{"formula": "clean (110) face of TiO₂ in the rutile structure", "case": "Si atom (in C3H9Si; bonded to 3 C, and to O of the surface) of reacted SiMe3Cl (split into C3H9Si (on O) and Cl (on Ti)), θ = 0.87 nm⁻²", "xc": "PBEsol ΔSCF on r²SCAN+rVV10 geometries", "remark": "not checked against measurements; other products may be lower", "Si 2p3/2 XPS chemical shift vs. Si bonded to 3 C and one Cl in gas-phase TMCS [eV]": -0.85}
{"formula": "cleavage of the Si-Si linkage in the Si cluster model SiH₃-SiH₃ by aqueous F⁻", "case": "plus 4 explicit H2O, etchant conc. 1 M, proceeding associatively", "xc": "ωB97M-V/SMD//B3LYP-D4", "remark": "this method missed its lab check", "relative Gibbs energy of the post-reaction complex (25 °C, separated reactants as zero) [kJ/mol]": -42.6}
{"formula": "amorphous indium gallium oxide with an atomic In:Ga ratio of 1:2", "case": "Ga atom (bonded to 5 O; 3.49 Å from the defect) at an O vacancy holding one H (charge +1; as H on metal; the missing O was bonded to 2 In and 1 Ga; nearest metals Ga at 1.7 Å, In at 2.1 Å, In at 2.3 Å, Ga at 3.4 Å and Ga at 3.5 Å)", "xc": "HSE06 on r²SCAN geometries", "remark": "such values missed their lab check; a learned potential made the glass", "⁷¹Ga quadrupole coupling C_Q (eQV_zz/h) [MHz]": 25.2}
{"formula": "amorphous In-Ga oxide (In:Ga = 1:5)", "case": "O atom (bonded to 3 Ga at 1.86 to 1.94 Å) (the higher in coupling of 2 such), defect-free, quenched sample 7", "xc": "HSE06 on r²SCAN geometries", "remark": "such values missed their lab check; a learned potential made the glass", "¹⁷O NMR quadrupolar coupling parameter C_Q [MHz]": 5.49}
{"formula": "HfZrO4", "sg": "Pc", "case": "Ta on Hf's site next to interstitial H, polar orthorhombic phase, Hf and Zr in alternate (001) planes, charge -1, C1 symmetry, local vibrational mode: the highest of 3, mainly a stretch of Ta-H", "xc": "PBEsol at r²SCAN's lattice", "harmonic frequency [1/cm]": 1601}
{"formula": "gaseous MoCl5(SMe2)", "case": "name: pentachloro(dimethyl sulfide)molybdenum", "xc": "G0W0@ωB97X-D3(BJ)//ωB97X-D3(BJ)", "remark": "not checked against measurements", "ionization energy of occupied level 7, counted from the highest, degenerate levels grouped [eV]": 12.5, "ionization energy of occupied level 8, counted from the highest, degenerate levels grouped [eV]": 12.8, "ionization energy of occupied level 9, counted from the highest, degenerate levels grouped [eV]": 13.4, "ionization energy of occupied level 10, counted from the highest, degenerate levels grouped [eV]": 13.5, "ionization energy of occupied level 11, counted from the highest, degenerate levels grouped [eV]": 13.7, "ionization energy of occupied level 12, counted from the highest, degenerate levels grouped [eV]": 13.9}
{"formula": "initially bare InP(110), after adsorbing 1.4 Cl per nm²", "case": "1.47 nm² cell", "xc": "rev-vdW-DF2//r²SCAN+rVV10", "remark": "a rebuilt layer, which a real surface needn't reach; r2SCAN+rVV10 missed its lab check on level shifts", "change in the vacuum level from the unmodified surface, with potentials aligned deep in the slab [eV]": 0.58}
{"formula": "β-Ga₂O₃", "case": "Ge–Be complex (GeGa–BeGa), charge +1, spin 1/2, on the Ga site with 4 O at a mean 1.84 Å and the Ga site with 4 O at a mean 1.84 Å, about C1 symmetry, nucleus: O with 1 Be at 1.90 Å and 2 Ga at 2.09 to 2.12 Å, with the most spin", "xc": "r²SCAN on HSE06 geometries", "¹⁷O nuclear quadrupole coupling e²Qq/h [MHz]": -12.6, "site spin magnetisation (Voronoi-cell integration) [electrons]": 0.840}